Compound	Symmetry	Method	Lowest optical phonon at the zone centre (negative if imaginary) [cm⁻¹]
Na₂HfSeO₆	No. 148	DFT-HSE06	73.63